Computed values

Crystal; Space group; Method; Result
Co2Sb2O5; I41/a, no. 88; r2SCAN+U+rVV10; volume 14 Å³/atom
Cr3AlC; Pm-3m; r2SCAN; volume 12 Å³/atom
Ag2ScInTe4; I-4, no. 82; r2SCANh; "calculated minimum direct band gap 2.13 eV; density 5.40 g/cc; ΔE vs. competing phases 79 meV atom⁻¹"
ordered BiSbTe0.5Se2.5; Pm, no. 6; r2SCAN+rVV10; formation energy -0.3 eV per atom
Rb2RuO4; P21/c, no. 14; r2SCAN; "largest local moment 0.79 Bohr magnetons; J_s 0.00 T; energy advantage of parallel spin alignment over the best alternative arrangement -4.1 meV per magnetic atom"
Co4GeSi; Pmn21; r2SCAN; bulk elastic modulus 218 GPa
Y2Cu5Bi; Cmcm, no. 63; r2SCAN; volume 19 Å³/atom
Cu2Mn(PO4)2; P1; r2SCAN+U; "modulus of rigidity (G) 48 GPa; elastic modulus (E) 124 GPa"